DFT results

Crystal, Space group, System, Functional, Remark, Result, experimental value
RuTa, P4/mmm, "biaxial ε_∥ = -0.5%, (100) plane", HSE06, -, calculated band gap E_g 0.00 eV, -
D022-Al3Mg, -, -, PET-OMat-S (machine-learned potential), -, volume per atom 17.8 Å³/atom, -
Cr2MnFeO6, C2/c, -, PBE+U, -, "cell parameter a 9.526 Å; length of lattice vector b 5.620 Å; unit-cell edge length c 9.112 Å; ∠(a, c) of the conventional cell 110.5 degrees", -
Cr2Sc2Ba3As2O5, I4/mmm, "biaxial ε_∥ = -1%, (100) plane", PBEsol, -, volume per atom 17.0 Å³/atom, -
CdHg2ZnTe4, R3m, -, r²SCAN, -, formation enthalpy -0.36 eV atom⁻¹, -
Rh2MnTeO8, P2/m, -, MACE-MPA-0 (machine-learned potential), doubtful, volume per atom 11.5 Å³/atom, -
GaNiMn, P6_3/mmc, -, LDA, -, formation enthalpy -0.20 eV atom⁻¹, -
LaZrSbO6, P312, -, HSE06+BSE, -, n(589 nm) with excitonic effects 2.062, -
LuCaSeS, P4mm, -, r²SCAN, -, density of states within about 0.2 eV of the Fermi energy 0.268 states/eV per atom; G_Hill 49.87 GPa; isotropic Young's modulus in the Voigt–Reuss–Hill (VRH) scheme 123.1 GPa; elastic tensor component C11 136.6 GPa; elastic tensor component C12 74.12 GPa; elastic tensor component C13 21.18 GPa, -
Ni5Pd4CoFe, Cm, "+3% biaxial strain parallel to (001), zero out-of-plane strain", PBEsol, -, calculated band gap E_g 0.00 eV, -
ordered Si0.5Ge0.5SbSe3, R-3, ordered R-3 structure with 100% unlike-atom pairs, rev-vdW-DF2, -, calculated band gap E_g 0.15 eV, -
ZnV3, Pm-3m, -, r²SCAN, -, net magnetization 0.41 μB/atom, -
Yb4P2O, I4/mmm, -, PBEsol, doubtful, mean electronic dielectric constant ε_∞ 9.314; directionally averaged long-wavelength refractive index 3.052, -
CdPt2Sc, P4/mmm, -, r²SCAN, -, volume per atom 17.4 Å³/atom, -
InMg2SbO6, R3, -, PBEsol+D3(BJ), doubtful, directionally averaged hole effective mass (harmonic mean) 3.073 m_0, -
SnCu2MgS4, P-42m, -, r²SCAN, -, volume per atom 20.5 Å³/atom, -
Bi2PtMnO8, Cmmm, -, PBEsol, -, volumetric mass density 8.805 g/cc; ⟨d_NN⟩ 1.976 Å; cell parameter a 6.766 Å; length of lattice vector b 6.824 Å; unit-cell edge length c 6.502 Å; average distance from the Mn site to its 6 nearest neighbors 1.928 Å, -
InPt5Ge, P4/mmm, "biaxial ε_∥ = -0.75%, (001) plane", r²SCAN, -, lattice strain perpendicular to the (001) planes 0.889 %, -
InHBr2, I4/mcm, -, PBEsol, -, volume per atom 25.8 Å³/atom, -
Zr2S3Se, Pm, -, rev-vdW-DF2, -, incompressibility 36 GPa, -
CoIrMo4Si2, P-4m2, -, LDA, -, density of states within about 0.2 eV of the Fermi energy 0.822 states/eV per atom; spin polarisation of the electronic states near the Fermi level 22.59 %; maximum local spin moment 0.686 Bohr magnetons, -
As, R-3m, -, LDA, -, calculated band gap E_g 1.28 eV, As (amorphous): band gap = 1.18 eV (300 K)
CTe2, P4_2/mnm, -, rVV10, -, CBM effective mass 0.55 m_0, -
Pt2SnHfS8, C2/m, -, PET-OMAD-S+D3(BJ) (machine-learned potential), -, ΔE relative to the C2/m ordered structure (67% unlike pairs) -0.238 meV per atom, -
AlGaCo, P4_2/mmc, +3% [001] uniaxial strain, MACE-MPA-0 (machine-learned potential), -, volume per atom 15.0 Å³/atom, -
B2S2O9, C2, "biaxial ε_∥ = +1.5%, (001) plane", r²SCANh, -, calculated band gap E_g 8.82 eV, -
Nb3Ti3C4, P3m1, -, r²SCAN, -, volume per atom 13.0 Å³/atom, -
Al8PtHgGd2Ge4, C2/m, -, HSEsol, -, calculated band gap E_g 0.00 eV, -
Al4CdP4Te, R3m, -, r²SCAN, -, directionally averaged hole effective mass (harmonic mean) 0.408 m_0, -
BaZn2, Imma, -, HISS, -, density of states within about 0.4 eV of the Fermi energy 0.577 states/eV per atom, -
Sn3Mg4, Immm, -, r²SCAN, "doubtful: the k-mesh, or the interpolation on it, may be too coarse", cell parameter a 3.271 Å; length of lattice vector b 4.333 Å; unit-cell edge length c 22.99 Å; minimum first-shell distance around Mg 3.079 Å; longest Mg bond length in the first coordination shell 3.340 Å, -
W4ZrSe10, P-3m1, -, rVV10, -, formation enthalpy -0.39 eV atom⁻¹, -